r²SCAN on HSE06 geometries gives F on the O site adjacent to F on the O site (FO–FO) in hafnium oxide (HfO₂) (Pca2₁) (charge +1, spin 1/2, on the O site with 3 Hf at a mean 2.10 Å and the O site with 3 Hf at a mean 2.10 Å, about C1 symmetry, nucleus: Hf with 7 O at 2.06 to 2.23 Å, 3.33 Å from the atom with the most spin) (remark: hardly checked against measurements for such a metal; this charge is never the stable one; the electron may be partly the host's own; the orbital term is left out, and may be large; the isotropic part lacks core polarization) a ¹⁷⁷Hf isotropic hyperfine parameter a_iso of -14.7 MHz and a ¹⁷⁷Hf anisotropic hyperfine parameter b (A∥ = a + 2b) of 1.74 MHz.

LAK on r²SCAN geometries predicts that SiGe (F-43m) at a substitutional Zn doping level of 3.7×10²⁰ cm⁻³ (Si-site dopant fraction x = 1.56%) (ordered-alloy model without spin-orbit coupling, periodic arrangement of neutral dopant atoms, undoped bulk r2SCAN cell dimensions) (remark: the same calculation in HSE06 missed its lab check) has a calculated E_g(doped) − E_g(undoped), taken between host-like band edges of -0.176 eV.

optB88-vdW//rev-vdW-DF2 predicts that RuO₄(ads) on CH₃-precovered Ru(0001) with a CH₃ areal density of 5.9 × 10^14 cm⁻² (surface cell area 1.02 nm²) (remark: the same calculation in rev-vdW-DF2 missed its lab check on clean surfaces; an adsorbed state may be short-lived; it may split as it lands; a ligand has nearly left the adsorbed molecule) has a shift in adsorption energy vs. the clean surface (positive if weaker) of 0.70 eV.

harmonic transition-state theory on r²SCAN+rVV10//rev-vdW-DF2 gives the Langmuir–Hinshelwood step Co(tmeda)Cl₂* + Si* → Co(tmeda)Cl* + SiCl* on Co(0001) (tmeda: tetramethylethylenediamine) (remark: the same calculation in rev-vdW-DF2 missed its lab check on barriers; a pose with a barely broken bond is lower; close to its periodic image, so may depend on the cell's size; only an estimate, as no saddle converged; further bonds break past the saddle) a log10 of the site-normalized backward rate constant in s⁻¹ at unit coverages, 300 °C of 9.9.